Computed values

V6IrSn (Pm-3, #200) was studied in r²SCAN, where its Sn 5p orbital occupancy per atom equals 3.2 and its centroid of the occupied Sn 5p PDOS (EF = 0) equals -3.82 eV.